AlN, complex formed by N-site O and Al-site Ti (O<sub>N</sub>–Ti<sub>Al</sub>), 0 charge state, spin-1, near-Cs symmetry / r2SCAN on HSE06 geometries / total aluminum spin population 0.15 electrons / total nitrogen spin population 0.18 electrons / total oxygen spin population 0.08 electrons / total titanium spin population 1.59 electrons
α-Al<sub>2</sub>O<sub>3</sub>, complex formed by Al-site Ca and Al-site Zr (Ca<sub>Al</sub>–Zr<sub>Al</sub>), spin-1 center in the +2 charge state, symmetry close to C1 / r2SCAN on HSE06 geometries / total aluminum spin population -0.03 electrons / total calcium spin population 0.03 electrons / total oxygen spin population 2.00 electrons / total zirconium spin population 0.00 electrons